Calculated properties

| crystal | space group | system | method | change in relaxation volume upon pair formation [Å3] | max. displacement of a matrix atom [angstrom] | q_Bader(Ti) [e] | closest Ti-Mo contact [angstrom] | off-center displacement of Ti [angstrom] | q_Bader(P) [e] |
|---|---|---|---|---|---|---|---|---|---|
| Mo | Im-3m | Ti-P complex formed by replacing two Mo atoms with one Ti and one P, 108-site supercell, pair separation 3.03 Å, lattice-site separation 3.15 Å, 4 common host neighbors | r²SCAN | 0.1 | 0.02 | 1.19 | 2.72 | 0.05 | -1.04 |